Calculated properties

A neutral S atom on Si's site in biaxially strained (−3.0%) clean Si(001)-(2×1) (A = 2.22 nm² per surface cell) was studied in RPBE//r²SCAN+rVV10 (remark: r2SCAN+rVV10 missed its lab check; includes a rearrangement of the surface; may include the trapping of the dopant's carrier), where its segregation energy from layer 9 to layer 4 (beneath a dimer row), negative if favorable equals -1.31 eV.